DFT results

crystal, symmetry, case, theory, remark, result
Cu2ZrTe2Se, C2/m, holes, HSE06 + spin-orbit coupling, -, highest power factor normalised by the relaxation time at 300 K 3.4 ×10¹⁰ W/(m K² s); highest power factor normalised by the relaxation time at 600 K 9.4 ×10¹⁰ W/(m K² s); highest power factor normalised by the relaxation time at 900 K 18 ×10¹⁰ W/(m K² s)
C10H26O6P2Sn, #2, -, r²SCAN+rVV10, -, formation energy per atom -0.52 eV atom⁻¹
Sr3SiO, #74, -, HSE06 + spin-orbit coupling, -, "σc/τ (undoped, 300 K) 1.5e-05 ×10¹⁸ per Ω m s; σc/τ (undoped, 600 K) 0.014 ×10¹⁸ per Ω m s; σc/τ (undoped, 900 K) 0.18 ×10¹⁸ per Ω m s"
ordered AgGaTe1.5Se0.5, #5, holes, r²SCAN + spin-orbit coupling, "The undoped crystal's own electrons and holes change the coefficient by 10 μV/K or more up to 10¹⁸ per cm³ at 900 K, and the second set's often at heavier doping and lower temperature too. Those values hang on the gap, and on giving electrons and holes the same relaxation time. r2SCAN usually makes a gap too narrow. HSE06 gives these bands a gap of 1.11 eV", highest power factor normalised by the relaxation time at 300 K 5.6 ×10¹⁰ W/(m K² s); highest power factor normalised by the relaxation time at 600 K 19 ×10¹⁰ W/(m K² s); highest power factor normalised by the relaxation time at 900 K 32 ×10¹⁰ W/(m K² s)